Computed values

Compound  Symmetry  Functional  ΔEf [eV atom⁻¹]
Cs2KAc3Te6  C2/m  DFT (r2SCAN)  -1.8